First-principles data

When Mo4CuGa [I422] is calculated with PET-OMat-S (machine-learned potential), the Hill shear modulus is 55.01 GPa, the polycrystalline Young's modulus (Hill) is 150.0 GPa, the elastic stiffness c11 is 218.0 GPa, the elastic stiffness c12 is 171.1 GPa, the elastic stiffness c13 is 144.3 GPa and the elastic stiffness c33 is 297.6 GPa.
When GaAuBaGe$_2$ [I$\bar{4}$m2] is calculated with PET-MAD-S 1.6 (machine-learned potential), the Hill shear modulus is 23.01 GPa, the polycrystalline Young's modulus (Hill) is 61.20 GPa, the elastic stiffness c11 is 89.35 GPa, the elastic stiffness c12 is 43.03 GPa, the elastic stiffness c13 is 49.53 GPa and the elastic stiffness c33 is 77.53 GPa.
We ran PET-OMAD-S (machine-learned potential) on SnPb3Ge2Si2 [C2] and found that its Hill shear modulus is 18.94 GPa, its polycrystalline Young's modulus (Hill) is 49.96 GPa, its highest phonon frequency at q = 0 for the cell used in the calculation is 336.0 cm-1, its energy relative to the composition-weighted average of Sn$_2$GeSi and Pb$_2$GeSi in their I212121 forms is -0.806 meV/atom, its ν$_{VRH}$ is 0.319 and its longitudinal sound velocity v$_l$ (polycrystalline) is 3.276 km s⁻¹.
We ran PET-OMat-S (machine-learned potential) on Sr2Cu2PAs [P-6m2] and found that its Hill shear modulus is 40.49 GPa, its polycrystalline Young's modulus (Hill) is 99.21 GPa, its elastic stiffness c11 is 138.6 GPa, its elastic stiffness c12 is 32.65 GPa, its elastic stiffness c13 is 33.52 GPa and its elastic stiffness c33 is 81.08 GPa.
We ran MACE-MPA-0 (machine-learned potential) on VMg$_2$O$_4$ [C2/m] and found that its Hill shear modulus is 42.13 GPa, its polycrystalline Young's modulus (Hill) is 113.3 GPa, its ν$_{VRH}$ is 0.345, its longitudinal sound velocity v$_l$ (polycrystalline) is 7.391 km s⁻¹, its isotropic aggregate V$_S$ is 3.595 km s⁻¹ and its Debye temperature from elastic wave velocities is 526.7 K.
We ran MACE-MPA-0 (machine-learned potential) on Bi$_2$Sc$_3$Se [Immm] and found that its Hill shear modulus is 38.16 GPa, its polycrystalline Young's modulus (Hill) is 94.94 GPa, its ν$_{VRH}$ is 0.244, its longitudinal sound velocity v$_l$ (polycrystalline) is 4.015 km s⁻¹, its isotropic aggregate V$_S$ is 2.336 km s⁻¹ and its Debye temperature from elastic wave velocities is 263.9 K.
We ran PET-OMAD-S (machine-learned potential) on Cu$_2$TlNaTe$_2$ [P$\bar{3}$m1] and found that its Hill shear modulus is 19.66 GPa, its polycrystalline Young's modulus (Hill) is 50.18 GPa, its elastic stiffness c11 is 100.3 GPa, its elastic stiffness c12 is 49.07 GPa, its elastic stiffness c13 is 13.42 GPa and its elastic stiffness c33 is 38.76 GPa.
We ran PBEsol on AlAsO$_4$ [F$\bar{4}$3m] and found that its Hill shear modulus is 31.26 GPa, its polycrystalline Young's modulus (Hill) is 85.45 GPa, its elastic stiffness c11 is 128.4 GPa, its elastic stiffness c12 is 95.85 GPa and its elastic stiffness c44 is 48.27 GPa.
We ran PBEsol on ordered CsRb$_{0.5}$K$_{0.5}$S [P$\bar{4}$m2] and found that its Hill shear modulus is 6.04 GPa, its polycrystalline Young's modulus (Hill) is 16.19 GPa, its elastic stiffness c11 is 24.63 GPa, its elastic stiffness c12 is 15.56 GPa, its elastic stiffness c13 is 10.48 GPa and its elastic stiffness c33 is 29.54 GPa.
When GaScMgS$_4$ [Imma] is calculated with PET-OMAD-S (machine-learned potential), the Hill shear modulus is 38.85 GPa, the polycrystalline Young's modulus (Hill) is 100.3 GPa, the ν$_{VRH}$ is 0.290, the longitudinal sound velocity v$_l$ (polycrystalline) is 6.408 km s⁻¹, the isotropic aggregate V$_S$ is 3.483 km s⁻¹ and the Debye temperature from elastic wave velocities is 427.7 K.
When ordered Cd$_{0.4}$Zn$_{0.6}$S$_{0.4}$Se$_{0.6}$ [R3m] is calculated with Stillinger-Weber (force field), the Hill shear modulus is 34.27 GPa, the polycrystalline Young's modulus (Hill) is 87.86 GPa, the elastic stiffness c11 is 116.2 GPa, the elastic stiffness c12 is 44.68 GPa, the elastic stiffness c13 is 40.81 GPa and the elastic stiffness c33 is 119.8 GPa.
When ordered In$_{1.5}$Ga$_{0.5}$S$_{1.5}$Se$_{1.5}$ [R3] is calculated with r²SCAN, the Hill shear modulus is 21.86 GPa, the polycrystalline Young's modulus (Hill) is 59.77 GPa, the elastic stiffness c11 is 116.8 GPa, the elastic stiffness c12 is 71.34 GPa, the elastic stiffness c13 is 47.10 GPa and the elastic stiffness c33 is 112.9 GPa.
When HfScSbO$_6$ [P312] is calculated with SevenNet-0+D3(BJ) (machine-learned potential), the Hill shear modulus is 74.96 GPa, the polycrystalline Young's modulus (Hill) is 193.1 GPa, the elastic stiffness c11 is 305.5 GPa, the elastic stiffness c12 is 146.0 GPa, the elastic stiffness c13 is 101.1 GPa and the elastic stiffness c33 is 158.3 GPa.
When ordered Mg$_{0.8}$Cd$_{0.2}$O [C2/m] is calculated with PET-MAD-S 1.6 (machine-learned potential), the Hill shear modulus is 101.7 GPa, the polycrystalline Young's modulus (Hill) is 249.0 GPa, the ν$_{VRH}$ is 0.224, the longitudinal sound velocity v$_l$ (polycrystalline) is 7.745 km s⁻¹, the isotropic aggregate V$_S$ is 4.621 km s⁻¹ and the Debye temperature from elastic wave velocities is 704.6 K.
When LiY2AuO2Te2 [P-4m2] is calculated with MACE-MPA-0 (machine-learned potential), the Hill shear modulus is 27.75 GPa, the polycrystalline Young's modulus (Hill) is 73.09 GPa, the elastic stiffness c11 is 118.1 GPa, the elastic stiffness c12 is 45.62 GPa, the elastic stiffness c13 is 46.61 GPa and the elastic stiffness c33 is 89.45 GPa.
We ran PBEsol on VNaCl$_6$ [R$\bar{3}$] and found that its Hill shear modulus is 3.11 GPa, its polycrystalline Young's modulus (Hill) is 8.02 GPa, its elastic stiffness c11 is 6.81 GPa, its elastic stiffness c12 is 2.72 GPa and its elastic stiffness c13 is 5.14 GPa.